Computed values

Al3InAs4 (P-43m), Sn_Al, an ordered alloy | HSE06 (remark: a lower state may be missing; a charge may not be stable; this method missed its lab check) | trap level E_t − E_v (+1/0): 1.94 eV | trap depth E_c − E_t (+1/0): 0.21 eV | trap level E_t − E_v (0/-1): 2.06 eV | trap depth E_c − E_t (0/-1): 0.09 eV
Al7BN8 (Cm), Cr_B, an ordered alloy | HSE06 (remark: less sure for a partly filled d or f shell; the host's gap may be too narrow; this method missed its lab check) | trap level E_t − E_v (+1/0): 1.95 eV | trap depth E_c − E_t (+1/0): 3.09 eV | trap level E_t − E_v (0/-1): 2.98 eV | trap depth E_c − E_t (0/-1): 2.07 eV
zinc-blende gallium(III) arsenide, (As_Ga + V_Ga) complex, net spin 0 μB at charge -1 and 1 μB at charge -2 | DD-r2SCAN | trap level E_t − E_v (-1/-2): 1.17 eV | trap depth E_c − E_t (-1/-2): 0.18 eV
ferroelectric LiTaO3 (R3c), Re on Ta's site | DD-RSH-CAM (remark: spin-orbit coupling matters here, and is left out; less sure for a partly filled d or f shell; a charge may not be stable) | trap level E_t − E_v (+1/0): 3.60 eV | trap depth E_c − E_t (+1/0): 2.94 eV | trap level E_t − E_v (0/-1): 3.84 eV | trap depth E_c − E_t (0/-1): 2.70 eV
beta-yttrium trifluoride, H_F, on the 8d site with 3 Y + 8 F neighbours at a mean 2.55 Å | r2SCAN with HSE06 band edges (remark: the carriers may be the host's own; a charge may not be stable; the host's gap may be too narrow; the carriers probably lie mostly on the host's atoms) | trap level E_t − E_v (0/-1): 9.42 eV | trap depth E_c − E_t (0/-1): 0.84 eV | trap level E_t − E_v (-1/-2): 9.43 eV | trap depth E_c − E_t (-1/-2): 0.83 eV
InAlP2 (P-4m2), Bi on In's site | DD-RSH-CAM (remark: spin-orbit coupling matters here, and is left out) | trap level E_t − E_v (+2/+1): 0.57 eV | trap depth E_c − E_t (+2/+1): 1.80 eV | trap level E_t − E_v (+1/0): 1.07 eV | trap depth E_c − E_t (+1/0): 1.30 eV
HfZrO4 (HZO) (Pc), (Ga_Hf + N_O) complex, an ordered alloy, in its lowest form at each charge | r2SCAN (remark: its two charges lie on unlike sites or axes; not checked against measurements) | trap level E_t − E_v (+1/-2): 1.54 eV | dε(+1/-2)/dP, referenced to the VBM: -1 meV/GPa | shift per unit pressure of the (+1/-2) trap depth measured from the conduction band edge, E_C − E_T: 14 meV/GPa
wurtzite cadmium selenide, Bi_Se | r2SCAN+rVV10 with HSE06 band edges (remark: spin-orbit coupling matters here, and is left out; a charge may not be stable; this method missed its lab check) | trap level E_t − E_v (+3/+1): 0.27 eV | trap depth E_c − E_t (+3/+1): 1.31 eV
c-boron nitride, Mn_B, net spin 1 μB at charge +1 and 2 μB at charge 0, in a metastable form at charge 0 | HSE06 (remark: a lower electronic state was found) | trap level E_t − E_v (+1/0): 2.30 eV | trap depth E_c − E_t (+1/0): 3.48 eV
Si2CN4 (silicon carbodiimide nitride) (Aea2), Sc_C | DD-RSH-CAM (remark: less sure for a partly filled d or f shell; this method missed its lab check) | trap level E_t − E_v (+3/+1): 2.48 eV | trap depth E_c − E_t (+3/+1): 4.98 eV | trap level E_t − E_v (+1/0): 2.68 eV | trap depth E_c − E_t (+1/0): 4.78 eV | trap level E_t − E_v (0/-1): 3.85 eV | trap depth E_c − E_t (0/-1): 3.61 eV
an extra Co atom in amorphous GeO2, mean over cells' lowest sites | r2SCAN+rVV10 on r2SCAN geometries (remark: not checked against measurements; a learned potential made the glass) | trap level E_t − E_v (+2/0): 2.23 eV
diamond cubic Si (Fd-3m), In on Si's site next to Pt on Si's site, net spin 0 μB at charge +1 and 1 μB at charge 0 | DD-r2SCAN | trap level E_t − E_v (+1/0): 0.39 eV | trap depth E_c − E_t (+1/0): 0.76 eV